First-principles data

Formula, Space group, Theory, Result
intermetallic Ca3In2Sn4, C2/m, r2SCAN, elastic constant C11 52.3 GPa; elastic constant C12 42.6 GPa; elastic constant C13 24.2 GPa; elastic constant C22 83.7 GPa; elastic constant C23 20.4 GPa; elastic constant C33 69.1 GPa
monoclinic LaVO3, -, HSE06, theoretical direct gap Eg^dir 2.67 eV